First-principles data

At the RPBE//rev-vdW-DF2 level, CHOH adsorbed on the Mo(110) surface precovered with 3.6 × 10^14 PF3/cm² (A = 1.12 nm²) (remark: the same calculation in rev-vdW-DF2 missed its lab check on clean surfaces) shows a formation energy relative to CH4(g), H2O(g) and H2(g) of 1.50 eV.

At the r2SCAN ΔSCF level, an O atom (neighbours In at 2.06 Å (which has 6 O), In at 2.07 Å (6 O), In at 2.08 Å (6 O); 3.86 Å from the defect) at an O vacancy holding one H (charge -1; as H on metal; the missing O was bonded to 1 In and 3 Zn; nearest metals Zn at 1.9 Å, Zn at 2.1 Å, Zn at 2.1 Å, In at 2.2 Å and Zn at 3.1 Å) in a-In-Zn-O (cation ratio In:Zn = 1:3) (remark: not checked against measurements; a learned potential made the glass; it may ionize in a larger cell; metals trap two of the electrons, and in HSE06 such forms are almost never as stable as charge +1; without the cell's charged background, about 0.2 eV higher per unit of positive charge) shows an O 1s core-level binding energy shift relative to the O average in the defect-free film of -0.52 eV.

At the B2GP-PLYP-D3(BJ)//ωB97X-D3(BJ) level, the gas-phase dissociative ionization e⁻ + Hf(OMe)4(OMe2) → Hf(OMe)4 + Me2O⁺ + 2 e⁻ (remark: not checked against measurements) shows a thermodynamic threshold energy at 0 K of 10.34 eV.

At the PBEsol level, the band of the N-H stretch of weakly hydrogen-bonded NH bonded to two Si (2 modes per cell) at the reacting site before the step N-H* + SiHCl3 → N-SiHCl2* + HCl on β-Si3N4(0001) (NH2: 6.0 nm⁻², NH: 6.0 nm⁻²) (simulation cell of 1.5 nm²) (remark: such values missed their lab check in r2SCAN+rVV10) shows a mean harmonic wavenumber weighted by IR intensity of 3162 1/cm.

At the HSE06 level, a Si–Zr defect pair (Si_Y–Zr_Y) in cubic Y2O3 (lowest formation energy configuration for each q) (remark: its two charges lie on unlike sites or axes; not checked against measurements) shows a (0/−) level relative to the valence band maximum of 5.12 eV, a pressure coefficient of ε(0/-1) − E_V of 56 meV/GPa and a d(E_C − E_T)/dp, 0/-1 level of -27 meV/GPa.

According to HSE06 on r2SCAN geometries, a Ga atom (bonded to 4 O; 3.45 Å from the defect) at an O vacancy holding one H (charge -1; as H on metal; the missing O was bonded to 1 In, 1 Ga and 2 Zn; nearest metals Zn at 1.9 Å, Zn at 2.0 Å, Ga at 2.2 Å, In at 2.2 Å and Ga at 3.4 Å) in amorphous In-Ga-Zn oxide (In:Ga:Zn = 1:4:1) (remark: such values missed their lab check; a learned potential made the glass; metals trap two of the electrons, and in HSE06 such forms are almost never as stable as charge +1; includes a lasting rearrangement of the glass) has a ⁷¹Ga quadrupolar coupling constant C_Q of 17.4 MHz.

At the HISS level, H_i near the HfO2/GaN(0001) interface (2.4 Å into the GaN from interface 2, the N face, (000-1), of GaN against HfO2, bonded to 1 N at charge +1, bonded to 3 Ga at charge -1, Fermi level at the VBM of GaN, against H2 molecules) (remark: one site in one model; its depth differs with its charge; not checked against measurements) shows a formation energy of the defect with charge q = +1 of -3.13 eV.

At the r2SCAN+rVV10 level, perovskite-type BaTiO3 in which lead replaces 1 of the barium atoms in 8 formula units (SG R3m, σ_ij = 0) (remark: not checked against measurements) shows a calculated band gap E_g of 2.76 eV.

At the r2SCAN+rVV10 level, an S vacancy with added O near the interface of amorphous HfO2 on monolayer MoS2 (at a depth of 1.5 Å in single-layer MoS2 from interface 1) (remark: one site in one model; a nearby site is lower; a lower state of another sort isn't counted; a broken-symmetry spin state; not checked against measurements) shows a ΔE_b (positive if bound) vs. a free O atom, E_F = E_c of monolayer MoS2 of 6.71 eV.

According to RPBE on r2SCAN geometries, Li impurity in TaN (P-62m) (element-rich limits at μ_i = μ_i(pure element) or where a vacancy formation energy reaches zero, other compounds neglected) (remark: not checked against measurements; may not be converged with the cell's size; this route is in doubt) has an activation energy for interstitial diffusion at equilibrium under Ta-rich conditions, referenced to the most stable site of 5.35 eV and an activation energy for interstitial diffusion at equilibrium under N-rich conditions, referenced to the most stable site of 7.32 eV.

According to PBEsol ΔSCF on r2SCAN+rVV10 geometries, a W atom (in Cl5W; bonded to 5 Cl, and to O of the surface) of reacted WCl6 (split into Cl5W (on Hf and O) and Cl (on Hf)) on monoclinic HfO2(-111) hydroxylated to 2.3 bridged and 2.3 terminal OH groups/nm² (areal coverage of 0.76 per square nanometer) (remark: not checked against measurements; other products may be lower; less sure, as electrons probably drifted into a level that the hole pulls down; less sure for a transition metal in a compound) has a W 4f7/2 core-level shift with respect to W bound to 6 Cl atoms in gaseous WCl6 of -2.09 eV.

At the ωB97M-V/SMD//B3LYP-D4 level, the first transition state in the aqueous cleavage of the Si-O bond of Si(OH)3-OSi(CH3)3 (a cluster model of a silylated oxide or low-k film) by HF with H3O⁺ (3 further explicit waters, etchant at 1 mol/L, its parts already together, associative path; at this point: Si-F forms and 3 H transfers) shows a Wiberg index of the scissile Si–O bond to the leaving group of 0.74, an IAO charge on the central Si atom of 1.91 e, an intrinsic atomic orbital (IAO) charge of the departing oxygen of -1.00 e and a Si-F Wiberg bond order (forming bond) of 0.22.

According to r2SCAN, a Ga atom (bonded to 4 O; 3.45 Å from the defect) at an O vacancy with one H 2.5 Å away (charge -1; as H on metal; the missing O was bonded to 3 Ga; the metals nearest to the vacant site are Ga at 1.1 Å, Ga at 1.6 Å, Ga at 2.5 Å, Ga at 3.1 Å and Ga at 3.4 Å) in amorphous Ga2O3 (remark: not checked against measurements; a learned potential made the glass; metals trap two of the electrons; without the cell's charged background, about 0.2 eV higher per unit of positive charge; with the core hole its sign may differ) has a ΔE_B(Ga 1s, initial state) with respect to the pristine-film Ga average of -0.24 eV and a Ga 1s binding energy shift without final-state effects, relative to the same atom in the absence of the defect of -0.14 eV.

According to harmonic transition-state theory on optB88-vdW//rev-vdW-DF2, Ni(CO)* dissociation to Ni* + CO* over Al-terminated Ni2Al3(10-11) (remark: the same calculation in rev-vdW-DF2 missed its lab check on barriers) has a log10 of the forward rate constant in s⁻¹ at 200 °C of 3.5, a log10 of the forward rate constant in s⁻¹ at 300 °C of 5.1, a log10 of the forward rate constant in s⁻¹ at 400 °C of 6.2 and a log10 of the reverse rate coefficient in s⁻¹ per surface site at 300 °C, for unit coverages of the reacting species of 9.6.

According to harmonic transition-state theory on r2SCAN+rVV10//rev-vdW-DF2, the reaction HfBr4* + Si* → HfBr3* + SiBr* on Si-terminated HfSi(210) (axes b < c < a) (remark: the same calculation in rev-vdW-DF2 missed its lab check on barriers) has a lg(k_f/s⁻¹) at 200 °C, site-normalised, unit coverages of -2.7, a lg(k_f/s⁻¹) at 300 °C, site-normalised, unit coverages of 0.0, a lg(k_f/s⁻¹) at 400 °C, site-normalised, unit coverages of 1.8 and a log10 of the reverse rate coefficient in s⁻¹ per surface site at 300 °C, for unit coverages of the reacting species of 3.8.

At the r2SCAN level, an O atom (of a hydroxyl; neighbours Zn at 2.02 Å (which has 4 O), Zn at 2.10 Å (4 O), Zn at 2.10 Å (4 O); H at 0.968 Å; 0.97 Å from the defect) at an O vacancy holding two H (charge +2; as one H on metal and a hydroxyl; the missing O was bonded to 1 Ga and 3 Zn; nearest metals Ga at 1.8 Å, Zn at 1.9 Å, Zn at 2.5 Å, Ga at 3.2 Å and Zn at 3.2 Å) in a-Ga-Zn-O (cation ratio Ga:Zn = 1:5) (remark: not checked against measurements; a learned potential made the glass; without the cell's charged background, about 0.2 eV higher per unit of positive charge; with the core hole its sign may differ) shows a ΔE_B(O 1s, initial state) with respect to the pristine-film O average of 1.29 eV and an O 1s binding energy shift without final-state effects, relative to the same atom in the absence of the defect of 1.36 eV.

According to PBEsol on r2SCAN geometries, Fe impurity in Ni2Si (Pnma) (element-rich limits at μ_i = μ_i(pure element) or where a vacancy formation energy reaches zero, other compounds neglected) (remark: not checked against measurements) has an activation energy for interstitial diffusion at equilibrium under Ni-rich conditions, referenced to the most stable site of 4.17 eV and an activation energy for interstitial diffusion at equilibrium under Si-rich conditions, referenced to the most stable site of 4.78 eV.

According to HSE06, a N atom occupying an O lattice site (N_O) in cubic Sc2O3 (N↑ − N↓ equivalent to 2 μB at q = +3 and 1 μB at q = +2) (remark: one charge is never the lowest (negative U)) has a ΔQ (+3/+2) of 1.86 amu^½ Å and a largest single-atom relaxation between charge states +3 and +2 of 0.15 angstrom.

At the LC-ωPBE-D3(BJ)/SMD//B3LYP-D4 level, the aqueous cleavage of the Ga-O bond of Ga(OH)2(H2O)-OZn(OH)(H2O)2 (a cluster model of an oxide of In, Ga, Zn or Sn, such as IGZO or ITO) by OH⁻ (3 further explicit waters, etchant at 1 mol/L, hydrolysis) (remark: this method missed its lab check; includes the metal's uptake of water; the metal may hold too few waters; forms with a further bridge, which can be much lower, were left out) shows a Gibbs free energy of activation for Ga–O bond cleavage at 25 °C relative to the separated reactants of 3.6 kJ mol⁻¹.

According to HSE06, Si at an interstitial site (Si_i) in zincblende AlAs (F-43m) (in the lowest-energy configuration along its migration path) (remark: not checked against measurements) has a principal value of the isotropic elastic dipole tensor, P, for q = +2 and E_F = E_VBM (positive = expansive) of 5.6 eV.

At the r2SCAN level, F on O's site next to N on O's site in rhombohedral LaAlO3 (R-3c) (charge 0) (remark: such values missed their lab check, which had only other elements) shows an initial-state Al 2p BE shift vs. pristine bulk (one atom, 1.4 Å from defect center) of -0.14 eV, an initial-state La 3d core-level binding-energy shift relative to the perfect crystal (single atom 2.3 Å from the defect center, lower value of the 2 inequivalent sites at that distance) of -0.19 eV, an initial-state ΔE_B(La 3d) w.r.t. perfect crystal (one atom at r = 2.3 Å from defect center, higher-valued of 2 site types at this r) of 0.02 eV, an initial-state Al 2p BE shift vs. pristine bulk (one atom, 3.0 Å from defect center) of -0.32 eV, an initial-state Al 2p BE shift vs. pristine bulk (one atom, 3.1 Å from defect center) of 0.28 eV and an initial-state La 3d core-level binding-energy shift relative to the perfect crystal (single atom 3.5 Å from the defect center, lower value of the 2 inequivalent sites at that distance) of -0.27 eV.

According to r2SCAN+rVV10, an individual indium atom on otherwise adsorbate-free silicon (100) with rows of buckled dimers forming a p(2×2) structure (remark: may depend on the cell and k-mesh) has a closest Si separation at the energetically most favourable adsorption site of 2.76 angstrom, a vertical adatom height in the most favourable adsorption site, referenced to the clean surface's outermost atom of 1.45 angstrom, a Bader charge at the most stable site of 0.43 e and a Hirshfeld spin moment (absolute value) of the adsorbed atom at its global-minimum adsorption site of 0.00 μB.

According to r2SCAN+rVV10, the reaction Zr-O + H2 → Zr-H + H-O of one molecule with one Zr-O bond in a-Zr2Al2O7 (product, typical 2.16 Å bond, attacked Zr [6 O], leaving O [1 Al, 2 Zr, 117° and 125° to the bond]) (remark: a learned potential made the glass; other bonds change too; the attacked bond doesn't fully break) has a leaving-group distance d(Zr–O_lg) at the attacked Zr of 2.41 angstrom, a Zr–H distance (attacked atom to the molecule's attacking atom) of 1.92 angstrom, a distance d(H–H) between the molecule's attacking atom and the atom being transferred of 2.75 angstrom and an interatomic distance between the departing O and the migrating H of 1.00 angstrom.

At the HSE06 on r2SCAN geometries level, an O atom (bonded to 1 In and 2 Ga; 3.89 Å from the defect) at interstitial H (charge -1; as a hydroxyl; nearest metals Ga at 2.5 Å, In at 2.7 Å, Ga at 3.1 Å, In at 3.2 Å and Ga at 3.2 Å) in a-In-Ga-O (cation ratio In:Ga = 1:2) (remark: such values missed their lab check; a learned potential made the glass; the structure isn't a minimum in HSE06; metals trap two of the electrons, and in HSE06 such forms are almost never as stable as charge +1; includes a lasting rearrangement of the glass) shows an electric quadrupole coupling constant C_Q of the O-17 nucleus of 3.18 MHz.

At the PW6B95-D3(BJ)//ωB97X-D3(BJ) level, the homogeneous gas-phase protolytic reaction between GeH2(OH)2 and H2O producing GeH(OH)3 and H2 shows a ΔH_r(T = 298 K) of -39.3 kJ mol⁻¹.

At the r2SCAN-D4/SMD//B3LYP-D4 level, the aqueous cleavage of the Si-N bond of SiF3-NHSiH3 (a cluster model of silicon nitride) by HF2⁻ (1 further explicit water, etchant at 1 mol/L, associative path) (remark: this method missed its lab check; the change with temperature is unreliable; with so few waters the barrier may be far off; ωB97M-V's Si-N barriers are far below those from measured etch rates) shows a log10(k_Eyring/s⁻¹) per bond at 80 °C with 1 mol/L etchant of 8.6.

According to r2SCAN, an In atom (with a share of the trapped electrons; neighbours O at 2.17, 2.21 and 2.23 Å; nearest metal Zn at 2.85 Å; 1.56 Å from the defect) at an O vacancy holding one H (charge -1; as H on metal; the missing O was bonded to 1 In and 3 Zn; nearest metals In at 1.6 Å, Zn at 2.0 Å, Zn at 2.0 Å, Zn at 2.2 Å and Zn at 3.1 Å) in amorphous mixed oxide of indium, gallium and zinc in the atomic proportions 2:1:3 (remark: such values missed their lab check, which had only other elements; a learned potential made the glass; it may ionize in a larger cell; metals trap two of the electrons, and in HSE06 such forms are almost never as stable as charge +1) has a ¹¹⁵In C_Q of -229 MHz and a quadrupole asymmetry parameter η of 0.65.

At the r2SCAN+rVV10 level, Ru substitution at W paired with a neighbouring H adatom, free-standing 2D 2H-WS2 shows a stable charge state at midgap Fermi level of 0.00 e.

According to PBE0-D3(BJ)//ωB97X-D3(BJ), the Ir(Me-amd)(CO) + CH3CH2I → Ir(Me-amd)(C2H5)I(CO) oxidative addition in the gas phase (Me-amd: N,N'-dimethylacetamidinate) (remark: the same calculation in ωB97M-V missed its lab check on activation energies; backside and radical paths weren't searched) has a ΔH‡(298 K) relative to separated reactants on the singlet surface of -65.0 kJ mol⁻¹.

According to DD-PBE0 on HSE06 geometries, an As–Zn defect pair (As_N–Zn_Ga) in wurtzite GaN (charge 0, spin 1/2, about Cs symmetry, nucleus: Zn with 3 N at 1.96 Å and 1 As at 2.37 Å, part of the defect, 2.37 Å from the atom with the most spin) has an eQV_zz/h (⁶⁷Zn) of 52.4 MHz and a net spin within the atom's Voronoi cell of 0.101 electrons.

According to optB88-vdW//rev-vdW-DF2, *SiH3N(CH3)2 decomposition to *N(CH3)2 + *SiH3 over the Si-terminated (110) facet of Mo3Si already covered by 17.7 Mo adatoms per nm² (A = 1.35 nm²) (remark: the same calculation in rev-vdW-DF2 missed its lab check on clean surfaces' barriers; it may split as it lands; further bonds break past the saddle) has an activation energy from the adsorbed reactant of 0.20 eV.

At the r2SCAN+rVV10 level, one CO molecule in amorphous GeS2 (at one cell's lowest site, centred 3.73 Å from the nearest atom of the undisturbed glass, closest contact O to S 3.42 Å, at rest) (remark: a learned potential made the glass) shows a net AIM charge on the molecule of -0.02 e, a bond distance within the molecule of 1.136 angstrom, a greatest distance moved by any atom of the glass of 0.04 angstrom and an energy cost of deforming the glass of 0.00 eV.